Q: What does optB88-vdW//r2SCAN+rVV10 give for the reaction Hf(NMe2)4 → HfC8H24N4(H)* (in which the surface's O-H bond parts, with what it took from the surface in brackets; Hf(NMe2)4 = tetrakis(dimethylamido)hafnium) at a full inhibitor layer of (dimethylamino)dimethyl(3,3,3-trifluoropropyl)silane (bound by SiMe2(C2H4CF3)(NMe2) + H* → SiC5H10F3* + C2H7N; 1.7 per nm²) on amorphous HfO2 with 6.7 OH per nm² (1.19 nm² cell) (remark: not checked against measurements; one patch of a glass that a learned potential made)?
A: The energy of the transition state with respect to the separated reactants is -0.36 eV and the activation energy from the adsorbed state is 0.68 eV.

Task: estimate the r2SCAN+rVV10 result for the reaction [C8H17O3P]H* + Ru(EtCp)2 → [C8H17O3P]Ru(EtCp)* + EtCpH (Ru(EtCp)2 = bis(ethylcyclopentadienyl)ruthenium) at a full inhibitor layer of octylphosphonic acid (bound by OctPO3H2 → PC8H18O3* + ½ H2; 5.0 per nm²) on pristine TiN(100) (1.78 nm² of surface per supercell) (remark: not checked against measurements; from a constrained structure, not a true saddle; its electronic state is in doubt).
Answer: activation energy from the adsorbed state 8.33 eV

Q: What does r2SCAN+rVV10 give for the reaction Mo(CO)6 → Mo(CO)5* + CO at a full inhibitor layer of octylphosphonic acid (bound by OctPO3H2 + OH* → PC8H18O3* + H2O; 4.1 per nm²), less one molecule per cell, on a-SiO$_{2}$ with an OH site density of 4.1 sites/nm² (1.45 nm² of surface per supercell) (remark: an unconfirmed saddle; one patch of a glass that a learned potential made; the reference layer relaxed to a lower form; the slab has a lower form)?
A: The q$_{Bader}$ of the reacting O atom at the transition state is -1.49 e, the q$_{Bader}$ of the reacting Mo atom at the transition state is 1.43 e and the q$_{Bader}$ of the reacting C atom at the transition state is 1.16 e.

Q: What does transition-state theory on rev-vdW-DF2//r2SCAN+rVV10 give for the reaction [C6H5N]H* + MoO2(acac)2 → [C6H5N]MoO2(acac)* + Hacac (MoO2(acac)2 = bis(acetylacetonato)dioxomolybdenum) at a full inhibitor layer of aniline (bound by aniline + OH* → C6H6N* + H2O; 4.5 per nm²), less one molecule per cell, on a-Al$_{2}$O$_{3}$ with an OH site density of 7.2 sites/nm² (1.11 nm² supercell, gas pressure 10 Pa) (remark: not checked against measurements; crowded by its periodic images; one patch of a glass that a learned potential made; the slab has a lower form; with estimated vibrations)?
A: The lg(r$_{net}$ / s⁻¹) per site, competing pathways excluded, T = 150 °C is -15.6, the lg(r$_{net}$ / s⁻¹) per site, competing pathways excluded, T = 250 °C is -13.5 and the lg(r$_{net}$ / s⁻¹) per site, competing pathways excluded, T = 350 °C is -12.0.

Task: estimate the optB88-vdW//r2SCAN+rVV10 result for the reaction Ta(NtBu)(NMe2)3 → C10H26N4Ta* + H* (by C-H scission; Ta(NtBu)(NMe2)3 = (tert-butylimido)tris(dimethylamido)tantalum) at a full inhibitor layer of butanethiol (bound by BuSH → C4H9S* + ½ H2; 6.1 per nm²) on W(110) (clean surface) (1.48 nm² of surface per supercell) (remark: not checked against measurements; from a constrained structure, not a true saddle).
Answer: energy of the transition state with respect to the separated reactants 5.71 eV, activation energy from the adsorbed state 6.51 eV and ΔE$_{TS}$ = E$_{TS}$(with inhibitor) − E$_{TS}$(without inhibitor), best site on each surface 8.97 eV

Q: What does optB88-vdW//r2SCAN+rVV10 give for (cyclopentadienyl)indium adsorbed on a full inhibitor layer of (dimethylamino)trimethylsilane (bound by SiMe3(NMe2) → SiC5H14N* + ½ H2; 2.0 per nm²), less one molecule per cell, on bare Mo(110) (1.54 nm² cell) (remark: not checked against measurements)?
A: The molecular ΔE$_{ads}$ (negative for binding) is -2.02 eV.

Task: estimate the r2SCAN+rVV10 result for tricarbonyl(trimethylenemethane)ruthenium adsorbed on Si$_{0.5}$Ge$_{0.5}$(100) with Si–Ge dimers each carrying OH on the Si and H on the Ge, the OH alternating sides along the row (1.22 nm² of surface per supercell) (remark: one random arrangement of the alloy).
Answer: supercell dipole moment change due to adsorption, positive when the positive end points to the vacuum -0.11 e Å, zero-point vibrational energy correction to E$_{ads}$ 0.03 eV and entropy change on adsorption (harmonic approximation, 250 °C, 1 bar) -183 J/(mol K)

Q: What does transition-state theory on rev-vdW-DF2//r2SCAN+rVV10 (no better than guessing on published processes) give for the initial uptake of tricarbonyl(trimethylenemethane)ruthenium with no inhibitor on pristine TiC(100) against an amorphous SiO$_{2}$ surface carrying 4.1 OH groups per nm² (precursor partial pressure 10 Pa) (remark: this method missed its lab check on sticking probabilities; first steps on ideal surfaces, not a film's selectivity; one patch of a glass that a learned potential made; the limits are for a further step that takes 1 s or no time; the reference surface relaxed to a lower form; the slab has a lower form; this approach missed its lab check on selectivity; uptake on TiC(100) may be too low)?
A: The lower bound of log10 of the TiC(100)-to-SiO$_{2}$ uptake-rate ratio at 150 °C is 6.3, the lower bound of log10 of the TiC(100)-to-SiO$_{2}$ uptake-rate ratio at 250 °C is 4.5, the lower bound of log10 of the TiC(100)-to-SiO$_{2}$ uptake-rate ratio at 350 °C is 2.3, the upper limit of log10 of the uptake rate on TiC(100) over that on SiO$_{2}$ at 150 °C is 8.7, the upper limit of log10 of the uptake rate on TiC(100) over that on SiO$_{2}$ at 250 °C is 9.5 and the upper limit of log10 of the uptake rate on TiC(100) over that on SiO$_{2}$ at 350 °C is 9.8.

Q: What does transition-state theory on r2SCAN+rVV10 give for the reaction [C4H9S]* + CCTBA → [C4H9S]Co2(CO)5(C6H10)* + CO (CCTBA = dicobalt hexacarbonyl tert-butylacetylene) at a full inhibitor layer of butanethiol (bound by BuSH → C4H9S* + ½ H2; 5.7 per nm²) on Ru(0001) (clean surface) (1.57 nm² supercell, gas pressure 10 Pa) (remark: not checked against measurements; from a constrained structure, not a true saddle; with estimated vibrations)?
A: The log10 of the surface reaction rate constant relative to the adsorbed state, k in s⁻¹, T = 250 °C is -60.3.

Task: estimate the transition-state theory on optB88-vdW//r2SCAN+rVV10 result for the reaction [C2H5O]* + MoO2Cl2 → Cl* + [C2H5O]MoO2Cl at a full inhibitor layer of ethanol (bound by EtOH + OH* → C2H5O* + H2O; 3.4 per nm²), less one molecule per cell, on amorphous MoO3 with 4.1 OH per nm² (a model of molybdenum's native oxide) (1.46 nm² cell, gas at 10 Pa) (remark: not checked against measurements; from a constrained structure, not a true saddle; in the adsorbed product the ligand only bridges to the surface; one patch of a glass that a learned potential made; the constraint may raise the top; the products lie above the transition state; with estimated vibrations).
Answer: lg(r$_{net}$ / s⁻¹) per site, competing pathways excluded, T = 250 °C 2.5, lg(r$_{net}$ / s⁻¹) per site, competing pathways excluded, T = 400 °C 1.9 and lg(r$_{net}$ / s⁻¹) per site, competing pathways excluded, T = 550 °C 1.4

Task: estimate the ωB97M-V//r2SCAN+rVV10 result for the reaction Mo(CO)6 → Mo(CO)5* + CO at a full inhibitor layer of octylphosphonic acid (bound by OctPO3H2 + NH2* → PC8H18O3* + NH3; 4.3 per nm²) on amorphous Si$_{3}$N$_{4}$ with surface densities of 4.3 NH$_{2}$ and 4.3 NH per nm² (1.16 nm² of surface per supercell) (remark: not checked against measurements; from a constrained structure, not a true saddle; its edge-sharing tetrahedra may be unusually reactive; one patch of a glass that a learned potential made; other bonds change too; the slab has a lower form).
Answer: energy of the transition state with respect to the separated reactants 7.74 eV, activation energy from the adsorbed state 8.28 eV and ΔE$_{TS}$ = E$_{TS}$(with inhibitor) − E$_{TS}$(without inhibitor), best site on each surface 7.18 eV

Q: What does transition-state theory on r2SCAN+rVV10 give for the reaction C2F3O2* + H2O → CF3COOH + OH* at a full inhibitor layer of CF3COOH (bound by CF3COOH → C2O2F3* + ½ H2; 6.1 per nm²) on Cu(111) (clean surface) (1.48 nm² supercell, gas pressure 10 Pa) (remark: this method missed its lab check on layers' densities and losses; includes a rearrangement of the surface)?
A: The lg(r$_{net}$ / s⁻¹) per site, competing pathways excluded, T = 150 °C is -1.5, the lg(r$_{net}$ / s⁻¹) per site, competing pathways excluded, T = 250 °C is 0.1, the lg(r$_{net}$ / s⁻¹) per site, competing pathways excluded, T = 350 °C is 1.0 and the lg(r$_{net}$ / s⁻¹) per site, competing pathways excluded, T = 450 °C is 1.4.

Q: What does rev-vdW-DF2//r2SCAN+rVV10 give for the reaction Mo(cht)(CO)2* + H2 → MoH(CO)2(cht·H)* (with further changes of bonds) on a-Ta$_{2}$O$_{5}$ (4.7 OH nm⁻²) bearing Mo(cht)(CO)$_{2}$* from Mo(cht)(CO)$_{3}$ → Mo(cht)(CO)$_{2}$* + CO (1.27 nm² of surface per supercell) (remark: not checked against measurements; a higher saddle may lie on the way; one patch of a glass that a learned potential made; other bonds change too; the slab has a lower form)?
A: The activation energy from the adsorbed state is 1.62 eV and the energy of the transition state with respect to the separated reactants is 1.53 eV.

Task: estimate the rev-vdW-DF2//r2SCAN+rVV10 result for the reaction C2H3O2* + H2O → AcOH + OH* at a full inhibitor layer of acetic acid (bound by AcOH → C2H3O2* + ½ H2; 6.8 per nm²) on Co(0001) (clean surface) (1.47 nm² of surface per supercell) (remark: r2SCAN+rVV10 missed its lab check on layers' densities and losses; from a constrained structure, not a true saddle).
Answer: activation energy from the adsorbed state 0.52 eV and energy of the transition state with respect to the separated reactants -0.02 eV

Q: What does transition-state theory on optB88-vdW//r2SCAN+rVV10 give for the reaction MoCl5 → MoCl4* + Cl* at a full inhibitor layer of ethanol (bound by EtOH + OH* → C2H5O* + H2O; 4.5 per nm²), less one molecule per cell, on hydroxylated m-ZrO$_{2}$($\bar{1}$11) with 4.5 bridging OH/nm² (1.33 nm² supercell, gas pressure 10 Pa) (remark: not checked against measurements; from a constrained structure, not a true saddle; in the adsorbed product the ligand only bridges to the surface; no saddle was found; other bonds change too; the product can fall back, so it assumes a further step that takes 1 s; with estimated vibrations)?
A: The lg(r$_{net}$ / s⁻¹) per site, competing pathways excluded, T = 250 °C is 4.1, the lg(r$_{net}$ / s⁻¹) per site, competing pathways excluded, T = 400 °C is 4.1 and the lg(r$_{net}$ / s⁻¹) per site, competing pathways excluded, T = 550 °C is 1.9.

Task: estimate the transition-state theory on HSE06-D3(BJ)//r2SCAN+rVV10 result for the reaction MoO2(acac)2 → MoO2(acac)* + acac* (MoO2(acac)2 = bis(acetylacetonato)dioxomolybdenum) on W native oxide, modeled as a-WO$_{3}$ with 4.1 OH/nm² (1.46 nm² supercell, gas pressure 10 Pa) (remark: r2SCAN+rVV10 missed its lab check on sticking probabilities; a higher saddle may lie on the way; an approximate top, which may be no true saddle; one patch of a glass that a learned potential made; with estimated vibrations).
Answer: activation energy of the reaction from the adsorbed state, from the local Arrhenius slope at 250 °C 0.78 eV, log10 of the surface reaction rate constant relative to the adsorbed state, k in s⁻¹, T = 250 °C 4.8, decadic logarithm of the reverse reaction rate constant, k in s⁻¹, at 250 °C 3.8 and log10(r$_{fwd}$ / s⁻¹) per site at 250 °C, reverse reaction neglected 2.8

Q: What does transition-state theory on HSE06-D3(BJ)//r2SCAN+rVV10 give for bis(ethylcyclopentadienyl)ruthenium adsorbed on a full inhibitor layer of butanethiol (bound by BuSH + NH2* → C4H9S* + NH3; 3.4 per nm²) on Si(100)-(2×1), with one NH2 and one H on each dimer, and every NH2 on the same side of the row (1.18 nm² cell, gas at 10 Pa) (remark: not checked against measurements; with estimated vibrations)?
A: The log10 θ$_{eq}$ of the intact molecule at 250 °C, neglecting reactions is -8.5.

Q: What does r2SCAN+rVV10 give for H2 adsorbed on wurtzite CoO(0001) with 5.7 bridging OH per nm² (a model of cobalt's native oxide), carrying the product of O-H* + Mo(NMe2)4 → O-Mo(NMe2)3* + HNMe2 (1.40 nm² of surface per supercell) (remark: not checked against measurements; the precursor's own reaction is doubtful; the reference surface relaxed to a lower form)?
A: The molecular ΔE$_{ads}$ (negative for binding) is -0.11 eV.